Calculated properties

We ran G0W0@ωB97X-D3(BJ)//ωB97X-D3(BJ) on gaseous Cr(CO)4(PF3) (name: tetracarbonyl(trifluorophosphine)chromium) (remark: not checked against measurements) and found that its binding energy of occupied level 1, counted from the highest, with levels of like energy grouped is 8.1 eV, its binding energy of occupied level 2, counted from the highest, with levels of like energy grouped is 8.4 eV, its binding energy of occupied level 3, counted from the highest, with levels of like energy grouped is 12.6 eV, its binding energy of occupied level 4, counted from the highest, with levels of like energy grouped is 14.3 eV, its binding energy of occupied level 5, counted from the highest, with levels of like energy grouped is 14.3 eV and its binding energy of occupied level 6, counted from the highest, with levels of like energy grouped is 14.7 eV.